Q: What does r2SCAN give for tetragonal Sc₂Sr₂BaO₆ [I4/mmm]?
A: The lattice parameter a is 4.098 Å and the c-axis lattice parameter is 20.68 Å.

Task: estimate the r2SCAN result for orthorhombic Pd₄ScLa₂Sb₃ [C222].
Answer: lattice parameter a 6.330 Å, length of lattice vector b 6.331 Å and c-axis lattice parameter 11.33 Å

Task: estimate the r2SCAN result for sodium replacing germanium (NaGe) in tetragonal GaMnGe [P4/nmm] (1 in every 8 substituted).
Answer: lattice parameter a 4.059 Å, c-axis lattice parameter 5.959 Å, mean dopant-site bond length (CN = 9) 2.873 Å and relative change in volume per atom 2.680 %

Task: estimate the r2SCAN result for tetragonal Au₄ScCa [P4/mmm].
Answer: lattice parameter a 3.625 Å and c-axis lattice parameter 8.987 Å

Task: estimate the r2SCAN result for triclinic Pb₇Se₆Te [P-1].
Answer: lattice parameter a 6.241 Å, length of lattice vector b 7.630 Å and c-axis lattice parameter 9.847 Å

Q: What does r2SCAN give for orthorhombic ordered In₀.₅Al₀.₅P₀.₂₅As₀.₇₅ [Amm2]?
A: The lattice parameter a is 4.115 Å, the length of lattice vector b is 8.262 Å and the c-axis lattice parameter is 11.69 Å.

Q: What does r2SCAN give for copper replacing zinc (CuZn) in tetragonal ZnBeSi₂P₄ [I-4] (1 in every 4 substituted)?
A: The lattice parameter a is 5.205 Å, the c-axis lattice parameter is 10.39 Å, the mean dopant-site bond length (CN = 4) is 2.278 Å and the relative change in volume per atom is -0.892 %.

Task: estimate the r2SCAN result for Sn substituting for Sb (next to 4 Ga) in Ga2AlSb3 [P31m] (1 in 18).
Answer: lattice parameter a 7.503 Å, c-axis lattice parameter 7.144 Å, mean dopant-site bond length (CN = 4) 2.619 Å and relative change in volume per atom -0.045 %

Q: What does r2SCAN give for bismuth replacing germanium (BiGe) in tetragonal AuInBaGe₂ [I4mm] (1 in every 10 substituted)?
A: The lattice parameter a is 4.840 Å, the c-axis lattice parameter is 10.79 Å, the mean dopant-site bond length (CN = 4) is 2.952 Å and the relative change in volume per atom is 2.497 %.

Q: What does r2SCAN give for Y4Ir2Pd [R-3m]?
A: The lattice parameter a is 4.835 Å, the c-axis lattice parameter is 23.65 Å, the mass density is 8.807 g/cm3, the average nearest-neighbor distance is 2.933 Å and the shortest nearest-neighbor distance is 2.918 Å.

Q: What does r2SCAN give for Br substituting for F (site 2 of 2) in Sr2ZnTe2F2 [P-4m2] (1 in 8)?
A: The lattice parameter a is 4.297 Å, the c-axis lattice parameter is 9.515 Å, the mean dopant-site bond length (CN = 4) is 2.851 Å and the relative change in volume per atom is 4.552 %.

Q: What does r2SCAN give for Be substituting for Zn (site 2 of 3) in 6H-ZnS [P63mc] (1 in 18)?
A: The lattice parameter a is 3.787 Å, the c-axis lattice parameter is 18.58 Å, the mean dopant-site bond length (CN = 4) is 2.156 Å and the relative change in volume per atom is -1.534 %.